boron solute at the Σ11[1-10](113) symmetrical tilt grain boundary in face-centered cubic gold, 1 solute atom per 0.71 nm² by r2SCAN (remark: not checked against measurements) → free surface segregation energy of an interstitial solute relative to bulk Au, solute left in place on cleaving (< 0 when bound) -0.92 eV
YF3(010) with a single extra YF3 formula unit, reaction Y(CH3)3* → Y(CH3)3(g) at the added Y atom (originally bonded to 6 F), A = 1.66 nm² per surface cell by ωB97M-V//r2SCAN+rVV10 (remark: not checked against measurements) → energy required for desorption of the etch product 2.67 eV
a single Cu adatom at an A step (with a square microfacet) of Os(0001) by transition-state theory on PBEsol with r2SCAN+rVV10's prefactor (remark: the same calculation in r2SCAN+rVV10 missed its lab check on barriers) → terrace hopping rate per path at 25 °C 3.9e+09 s⁻¹, terrace hopping rate per path at 100 °C 1.4e+10 s⁻¹, terrace hopping rate per path at 250 °C 6.1e+10 s⁻¹
an O vacancy near the interface of amorphous SiO2 on monolayer MoS2, 4.1 Å into the amorphous SiO2 from interface 1, at a site bonded to 2 Si by HSE06+D3(BJ) (remark: one site in one model; this method missed its lab check) → A_iso(29Si) of the atom with the highest spin population, q = +1 -1121.7 MHz